Simulation summary

When orthorhombic SnPtSe in Pca21 is calculated with r2SCAN+rVV10, the net magnetic moment is 0.0 μB/atom. We ran r2SCAN+rVV10 on orthorhombic AlInMgS4 in Imma and found that its net magnetic moment is 0.0 μB/atom. When γ-InSe in R3m is calculated with r2SCAN+rVV10, the net magnetic moment is 0.0 μB/atom. We ran r²SCAN on monoclinic Nb5TaC6 in C2/m and found that its net magnetic moment is 0.0 μB/atom. When Li2Pt2As in Immm is calculated with GGA-PBEsol, the net magnetic moment is 0.0 μB/atom. We ran r2SCAN+rVV10 on tetragonal GeSiS4 in I-4 and found that its net magnetic moment is 0.0 μB/atom. We ran r²SCAN on Y3Pd7Au2 in Cmmm and found that its net magnetic moment is 0.0 μB/atom. When tetragonal AgBr in P4/nmm is calculated with r2SCAN+rVV10, the net magnetic moment is 0.0 μB/atom. We ran r²SCAN on TaVCo2Si2 in Pmc21 and found that its net magnetic moment is 0.0 μB/atom. When Pb4NiS4 in P-43m is calculated with r²SCAN, the net magnetic moment is 0.0 μB/atom. We ran r²SCAN on monoclinic SrGeN2 in P21/c and found that its net magnetic moment is 0.0 μB/atom. When tetragonal Y2BC2 in I4/mmm is calculated with GGA-PBEsol, the net magnetic moment is 0.0 μB/atom. When orthorhombic HfGeTe4 in Pmn21 is calculated with rev-vdW-DF2, the net magnetic moment is 0.0 μB/atom. When hexagonal Mg3B17N14 in P-6m2 is calculated with r²SCAN, the net magnetic moment is 0.0 μB/atom. When Al2C in R-3m is calculated with r2SCAN+D4, the net magnetic moment is 0.0 μB/atom. We ran r²SCAN on tetragonal Ag2SrBaO4 in P4/mmm and found that its net magnetic moment is 0.0 μB/atom. We ran r2SCAN+U on trigonal CrScTeO6 in P-31c and found that its net magnetic moment is 0.0 μB/atom. When HNO3 in Cm is calculated with r2SCAN+rVV10, the net magnetic moment is 0.0 μB/atom. When CuNb2O6 in I222 is calculated with r²SCAN, the net magnetic moment is 0.0 μB/atom. When tetragonal BiInPt5 in P4/mmm is calculated with r²SCAN, the net magnetic moment is 0.0 μB/atom. When orthorhombic BiSbS3 in Pnma is calculated with HSE06+D3, the net magnetic moment is 0.0 μB/atom. We ran r2SCAN+rVV10 on orthorhombic MgCaP8 in C2221 and found that its net magnetic moment is 0.0 μB/atom. When cubic Ti4Hg3SrO12 in Im-3 is calculated with r²SCAN, the net magnetic moment is 0.0 μB/atom. When orthorhombic Pd2RbP2 in Cmcm is calculated with r²SCAN, the net magnetic moment is 0.0 μB/atom. When hexagonal Cu2CaSi in P63/mmc is calculated with r²SCAN, the net magnetic moment is 0.0 μB/atom. When hexagonal PtPdSi in P-62m is calculated with r²SCAN, the net magnetic moment is 0.0 μB/atom. We ran HSE06 on monoclinic Na2LaAgB2O6 in P21/c and found that its net magnetic moment is 0.0 μB/atom. We ran r²SCAN on orthorhombic AlBS3 in Cmc21 and found that its net magnetic moment is 0.0 μB/atom. We ran r²SCAN on zinc-blende MgTe and found that its net magnetic moment is 0.0 μB/atom. When trigonal CdMg4Se5 in P3m1 is calculated with r2SCAN+rVV10, the net magnetic moment is 0.0 μB/atom. When Th3P4-type Ti3N4 is calculated with HSE06, the net magnetic moment is 0.0 μB/atom. We ran r²SCAN on orthorhombic SnAs2 in Pnnm and found that its net magnetic moment is 0.0 μB/atom.